Computed values

CsSn9Se18 (P-3m1) was studied in r2SCAN+rVV10, where its density ρ equals 4.34 g/cm3, its decomposition energy (negative if stable) equals 38 meV per atom, its atomisation energy per atom equals 3.36 eV atom⁻¹ and its DOS(EF) equals 0.22 per eV per atom.

ZnInAsTe (Pmn2_1) was studied in r2SCAN+rVV10, where its density ρ equals 5.65 g/cm3, its decomposition energy (negative if stable) equals 8 meV per atom and its atomisation energy per atom equals 2.91 eV atom⁻¹.

Within r²SCAN, GeSi6N4 (P2_1) is found to have a density ρ of 3.11 g/cm3, a decomposition energy (negative if stable) of 153 meV per atom and an atomisation energy per atom of 5.30 eV atom⁻¹.

rock-salt ytterbium monoxide was studied in r²SCAN, where its density ρ equals 11.56 g/cm3, its atomisation energy per atom equals 5.61 eV atom⁻¹ and its DOS(EF) equals 0.509 per eV per atom.

Within r²SCAN, KHf2ZrC2O2 (R-3m) is found to have a density ρ of 8.38 g/cm3, a decomposition energy (negative if stable) of 21 meV per atom, an atomisation energy per atom of 6.97 eV atom⁻¹ and a DOS(EF) of 0.11 per eV per atom.

Co2Be3Si (P4mm) was studied in r²SCAN, where its density ρ equals 5.29 g/cm3, its decomposition energy (negative if stable) equals 83 meV per atom, its atomisation energy per atom equals 4.50 eV atom⁻¹ and its DOS(EF) equals 0.27 per eV per atom.

CaZn3As3 (P6_3/mmc) was studied in r²SCAN, where its density ρ equals 5.07 g/cm3, its decomposition energy (negative if stable) equals 102 meV per atom, its atomisation energy per atom equals 2.70 eV atom⁻¹ and its DOS(EF) equals 0.33 per eV per atom.

Within r²SCAN, Bi2GeTeO8 (C2) is found to have a density ρ of 7.94 g/cm3, a decomposition energy (negative if stable) of 40 meV per atom and an atomisation energy per atom of 4.15 eV atom⁻¹.

RbHf2N3 (P-3m1) was studied in r²SCAN, where its density ρ equals 9.29 g/cm3, its decomposition energy (negative if stable) equals -78 meV per atom and its atomisation energy per atom equals 6.23 eV atom⁻¹.

CoNb4S9 (Cm) (without spin polarization) was studied in r2SCAN+rVV10, where its density ρ equals 3.82 g/cm3, its atomisation energy per atom equals 5.21 eV atom⁻¹ and its DOS(EF) equals 0.519 per eV per atom.

Within r²SCAN, Ba6Mg2MnThMo2O18 (Immm) is found to have a density ρ of 6.49 g/cm3, a decomposition energy (negative if stable) of 54 meV per atom and an atomisation energy per atom of 5.83 eV atom⁻¹.

BaTcO3 (Pm-3m) was studied in r²SCAN, where its density ρ equals 7.17 g/cm3, its decomposition energy (negative if stable) equals -69 meV per atom and its atomisation energy per atom equals 5.76 eV atom⁻¹.

Th3C4Sb (I-42m) was studied in r2SCAN+rVV10, where its density ρ equals 8.89 g/cm3, its decomposition energy (negative if stable) equals 201 meV per atom, its atomisation energy per atom equals 6.99 eV atom⁻¹ and its DOS(EF) equals 0.67 per eV per atom.

LiScHf2S6 (P-31m) was studied in r²SCAN, where its density ρ equals 4.61 g/cm3, its decomposition energy (negative if stable) equals 21 meV per atom and its atomisation energy per atom equals 5.48 eV atom⁻¹.

Within r²SCAN, Al (aluminum) (P-3m1) is found to have a density ρ of 2.75 g/cm3, a decomposition energy (negative if stable) of 55 meV per atom, an atomisation energy per atom of 3.54 eV atom⁻¹ and a DOS(EF) of 0.37 per eV per atom. Experiment gives Al (Fm-3m) a cohesive energy of 78 kcal/mol (298 K). Experiment gives Al (phase not stated) a density of 2.7 g/cm³ (4.2 K, 99.7% purity).

Within r²SCAN, MgWO4·H2O (P-1) is found to have a density ρ of 4.80 g/cm3, a decomposition energy (negative if stable) of 35 meV per atom and an atomisation energy per atom of 5.26 eV atom⁻¹.

Cs4Cu21Au15 (P-3m1) was studied in r2SCAN+rVV10, where its density ρ equals 8.49 g/cm3, its decomposition energy (negative if stable) equals 116 meV per atom, its atomisation energy per atom equals 3.68 eV atom⁻¹ and its DOS(EF) equals 0.40 per eV per atom.

Na2Ti4O9 (sodium tetratitanate) (P-3c1) was studied in r2SCAN+rVV10, where its density ρ equals 3.75 g/cm3, its decomposition energy (negative if stable) equals 15 meV per atom and its atomisation energy per atom equals 6.29 eV atom⁻¹.

Hf3Al (I4/mmm) was studied in r²SCAN, where its density ρ equals 11.44 g/cm3, its atomisation energy per atom equals 5.90 eV atom⁻¹ and its DOS(EF) equals 0.938 per eV per atom.

Within r²SCAN, Fe5Ni3 (P4/mmm) is found to have a density ρ of 8.33 g/cm3, a decomposition energy (negative if stable) of 74 meV per atom, an atomisation energy per atom of 4.67 eV atom⁻¹ and a DOS(EF) of 0.73 per eV per atom.

Within r2SCAN+rVV10, IrAuSn2 (P-3m1) is found to have a density ρ of 12.58 g/cm3, a decomposition energy (negative if stable) of 10 meV per atom, an atomisation energy per atom of 4.81 eV atom⁻¹ and a DOS(EF) of 0.37 per eV per atom.

Ba4AsO2 (R-3m) was studied in rev-vdW-DF2, where its density ρ equals 4.85 g/cm3, its decomposition energy (negative if stable) equals 198 meV per atom and its DOS(EF) equals 0.21 per eV per atom.

CrMoO4 (Cmmm) was studied in r2SCAN+U, where its density ρ equals 5.54 g/cm3 and its decomposition energy (negative if stable) equals -13 meV per atom.

Within r²SCAN, SrCa2SnTe4 (Pmm2) is found to have a density ρ of 4.85 g/cm3, a decomposition energy (negative if stable) of 25 meV per atom and an atomisation energy per atom of 3.80 eV atom⁻¹.

Y5Ag2 (C2/c) was studied in r²SCAN, where its density ρ equals 5.44 g/cm3, its decomposition energy (negative if stable) equals 45 meV per atom, its atomisation energy per atom equals 3.92 eV atom⁻¹ and its DOS(EF) equals 0.80 per eV per atom.

Within r2SCAN+rVV10, InGeAsO6 (P312) is found to have a density ρ of 6.35 g/cm3, a decomposition energy (negative if stable) of -13 meV per atom and an atomisation energy per atom of 4.75 eV atom⁻¹.

Re2BC (P-6m2) was studied in r²SCAN, where its density ρ equals 16.04 g/cm3, its decomposition energy (negative if stable) equals 79 meV per atom, its atomisation energy per atom equals 7.36 eV atom⁻¹ and its DOS(EF) equals 0.33 per eV per atom.

La17GdO24Cl6 (P1) was studied in r²SCAN, where its density ρ equals 5.38 g/cm3, its decomposition energy (negative if stable) equals 51 meV per atom and its atomisation energy per atom equals 6.63 eV atom⁻¹.

Hf4PdAu (Cmmm) was studied in r²SCAN, where its density ρ equals 14.21 g/cm3, its decomposition energy (negative if stable) equals 7 meV per atom, its atomisation energy per atom equals 5.98 eV atom⁻¹ and its DOS(EF) equals 0.64 per eV per atom.

Fe2AlC (P6_3/mmc) was studied in r²SCAN, where its density ρ equals 5.95 g/cm3, its atomisation energy per atom equals 5.09 eV atom⁻¹ and its DOS(EF) equals 0.314 per eV per atom.

Cu4Al4Si7Se10S8 (P1) was studied in r²SCAN, where its density ρ equals 3.58 g/cm3, its decomposition energy (negative if stable) equals 32 meV per atom and its atomisation energy per atom equals 4.06 eV atom⁻¹.

HfNb3S2 (Pmma) was studied in r2SCAN+rVV10, where its density ρ equals 8.13 g/cm3, its atomisation energy per atom equals 6.47 eV atom⁻¹ and its DOS(EF) equals 0.454 per eV per atom.